First-principles data

an O vacancy with added 2 H near the interface of amorphous HfO2 on amorphous SiO2 (5.5 Å into the amorphous HfO2 from interface 1) was studied in TASK (remark: one site in one model; shallow levels aren't counted; the passivant doesn't stay bonded at the defect), where its q(E_F = E_VBM), a-HfO₂ equals 4 e and its defect charge state with the Fermi level at the conduction band edge of amorphous HfO₂ equals 0.00 e.